Simulation summary

formula & symmetry & case & method & remark & result \\
\hline
monoclinic hafnium oxide & - & Co_Hf, N↑ − N↓ equivalent to 5 μB at q = 0 and 4 μB at q = -1 & HISS & the same atoms are lower as another defect; this method missed its lab check & acceptor level (0/-) above Ev 1.39 eV; acceptor level (0/-) below Ec 5.18 eV \\
(110)-oriented α-PdCl2 & - & reaction Pd(TMEDA)* + 2 Cl* → Pd vacancy + PdCl2(TMEDA)(g) (TMEDA = tetramethylethylenediamine) at a top Pd atom (originally bonded to 4 Cl), 1.55 nm² surface cell & rev-vdW-DF2//r2SCAN+rVV10 & not checked against measurements & energy required for desorption of the etch product 2.86 eV \\
ruthenium & Fm-3m & Ga substituting for Ru at an intrinsic stacking fault (ISF) on (111), with respect to the same site in the bulk & PBEsol on rescaled r2SCAN geometries (VASP) & not checked against measurements; the reference site may not be converged & segregation energy in a hexagonally stacked layer 1.1 Å from the fault centre 0.401 eV; site energy at 3.2 Å from the fault center (cubic stacking) 0.110 eV; site energy at 5.4 Å from the fault center (cubic stacking) -0.073 eV \\
Zr on W's site beside O on Se's site in free-standing monolayer 2H-WSe2 & - & - & HSE06 & depends on the cell's size; such values missed their lab check & donor level (+/0) above Ev -0.15 eV; donor level (+/0) below Ec 2.23 eV; position of the +1/0 defect transition level relative to E_vac -5.63 eV \\
amorphous indium gallium zinc oxide with an atomic ratio of In:Ga:Zn = 3:1:2 & - & In atom (bonded to 5 O; 2.76 Å from the defect) at an O vacancy holding one H (charge -1; as H on metal; the missing O was bonded to 3 In and 1 Zn; nearest metals Zn at 1.7 Å, In at 2.1 Å, In at 2.4 Å, In at 2.5 Å and In at 3.5 Å) & LAK on r2SCAN geometries & such values missed their lab check, which had only other elements; a learned potential made the glass; it may ionize in a larger cell; metals trap two of the electrons, and in HSE06 such forms are almost never as stable as charge +1 & ¹¹⁵In nuclear quadrupole coupling constant (C_Q) -234 MHz \\
α-quartz silica & P3_221 & (Ge_Si + O_i) complex, charge +2, C1 symmetry, local vibrational mode: the only one, mainly a stretch of O-O & PBEsol at r2SCAN's lattice & its lab check passed, but had no case like this & harm. freq. 1413 cm-1 \\
the gas-phase reaction Ir(EtCp)(cod) → Ir(cyclo[C(CH2)CHCHCHCH])(cod) + CH3 & - & cod: 1,5-cyclooctadiene & a collision-limit estimate on ωB97M-V//PBE0-D3(BJ) with Lindemann falloff & not checked against measurements & log10 of an upper bound on the rate constant in s⁻¹ at 300 °C, in 100 Pa of N2 -12.0 \\
Ti-doped monoclinic ZrO2 (P21/c) with 18.8% of cation sites substituted & - & zero pressure, one Zr26Ti6O64 SQS & PBEsol & not checked against measurements & mean high-frequency relative permittivity 5.63 \\
aq. reaction producing CH3COOH + Ge(OH)(GeH3)3 from CH3C(O)OOH + GeH(GeH3)3 & - & in pure water, 1 M undissociated molecules, continuum solvation only & r2SCAN-D4/SMD//B3LYP-D4 & checked against only a few measurements & Gibbs free energy of reaction at 25 °C -339.4 kJ/mol \\
fluorinated wurtzite ZnO(10-10), with 11.9 F per nm² & - & O atom (in CHO2; bonded to C, and to 2 Zn of the surface) of reacted HCOOH (split into CHO2 (on Zn) and H (on O)), 0.75 nm⁻² coverage & r2SCAN ΔSCF on r2SCAN+rVV10 geometries & not checked against measurements; the surface is metastable, as it has a lower form; other products may be lower & O 1s CLS vs. C-bonded O in gas-phase HCOOH -0.03 eV; initial-state contribution to the O 1s core-level shift relative to O bonded to C in gas-phase HCOOH 2.12 eV; final-state relaxation contribution to the O 1s chemical shift from oxygen bonded to carbon in the free HCOOH molecule -2.15 eV \\
Ru substituting for Ni at the Σ3 (112)[1-10] symmetric tilt grain boundary in CsCl-type NiAl & - & 2.49 solute atoms per nm² & PBEsol + Landauer transport & the same calculation in r2SCAN missed its lab check on pure metals' clean boundaries; may not be converged & change in specific resistance relative to the clean grain boundary 0.177 fΩ m²; ASR (area-specific resistance) 0.457 fΩ m²; mean reflection coefficient for electrons 32.5 %; Landauer G/A 0.7095 ×10¹⁵ S/m² \\
HCl adsorbed on Si-terminated CoSi2(111) precovered with 16.1 Si per nm² & - & 1.12 nm² cell & rev-vdW-DF2 & - & sum of net atomic Bader charges over the adsorbate -0.08 e; ΔΦ_ads 0.30 eV; highest adsorbate normal-mode frequency (harmonic approximation) 2414 cm-1 \\